Calculated properties

Within DFT-PBEsol, AlB3N4 (Pm) (+5.4% shear strain between [100] and [010]) is found to have an average nearest-neighbor distance of 1.536 angstrom, a distance from aluminum to the closest atom in its first coordination shell of 1.820 angstrom and a distance from aluminum to the furthest atom in its first coordination sphere of 1.946 angstrom. Within DFT-PBE, CaIn2Al2 (Imm2) (on the lattice of SrIn2Al2) is found to have an average nearest-neighbor distance of 2.893 angstrom and a mean bond length between the Ca site and its 16 nearest neighbours of 3.675 angstrom. Within DFT-PBEsol, VNbO₄ (Cmmm, No. 65) (+1.6% biaxial (001) strain at constant perpendicular cell length) is found to have an average nearest-neighbor distance of 1.995 angstrom, a distance from niobium to the closest atom in its first coordination shell of 2.012 angstrom and a distance from niobium to the furthest atom in its first coordination sphere of 2.022 angstrom. Within DFT-PBEsol, TiRu (Pm3̄m, No. 221) (cell parameters taken from ZrRu) is found to have an average nearest-neighbor distance of 2.799 angstrom and a mean bond length between the Ti site and its 8 nearest neighbours of 2.799 angstrom.